DFT results

LDA gives Mg$_{2}$SnCdS$_{4}$ (C2/m) a conduction-band effective mass of 0.30 m₀.